Calculations on chalcopyrite AgAlS₂ with AM05 yield an energy relative to the Ama2 structure of -101.0 meV/atom. Calculations on orthorhombic CrBrI₂ (Cmcm, #63) with HSE06 hybrid DFT (remark: not the ground state; doubtful: it includes the strain energy of another functional's geometry) yield an energy relative to the Ama2 structure of -4.03 meV/atom.